First-principles data

HfTaGe in Fmmm, #69 | HSE06 hybrid DFT | calculated electronic band gap: 0.00 eV
Cd₅PbSSe₅ in R3, #146 | DFT (PBEsol) (remark: without LO-TO splitting) | ω_max(Γ): 245 cm-1
Ga₃AlPAs₃ in Pmm2, #25, under biaxial strain of +1% in the (001) plane | r2SCAN meta-GGA (remark: without LO-TO splitting) | ω_max(Γ): 412 cm-1
MnHfF₆ in R-3, #148, in the unit cell of MnTiF₆ | PET-OMat-S (machine-learned potential) | lowest zone-center optical phonon frequency (negative if imaginary): 71.47 cm-1